Mo(110) (clean surface), surface Mo atom (bonded to 10 Mo, and to O and N of the adsorbate; level with the adsorbate-free surface's top heavy atom) beside intact adsorbed NO, θ = 0.89 nm⁻² by RPBE ΔSCF on r2SCAN+rVV10 geometries -> molybdenum 3d5/2 electron binding energy below the Fermi level after calibration against a single experimental peak 228.02 eV, Mo 3d5/2 relative binding energy (substrate line set to zero) 0.12 eV